First-principles data

At the r2SCAN+rVV10 level, AgCuZnAlSe4 (I-4) shows a CIELAB lightness of 43, a CIELAB a* of -1, a plasma energy (minimum over polarisation directions) of 2.36 eV, an Ep,mid/Ep,max of the three principal plasma energies of 0.98, a −ε′/ε″ (1064 nm) of 0.62 and an optical reflectance for 1064 nm light of 41 %.